Simulation summary

compound & space group & case & method & remark & calculated band gap E_g [eV] & measured \\
\hline
Mg4Zn2STe5 & P3m1, No. 156 & - & PBEsol & - & 0.00 & - \\
La2NiZrO6 & R-3, No. 148 & - & PBEsol & not the ground state & 1.22 & - \\
SbNS2Cl6 & Immm & at 2 GPa & PBEsol+D3 & - & 1.33 & - \\
ZrTe3 & P21/m & - & rev-vdW-DF2 & - & 0.00 & band gap = 0 eV (monoclinic, a metal, no gap) \\